Calculated properties

Within DFT (r2SCAN), Bi3AsS3 in #160 is found to have a mean atomic volume of 27.8 Å^3/atom.
CrB-type YGe(101) surface was studied in r2SCAN+rVV10, where its E_surf equals 1.22 J/m².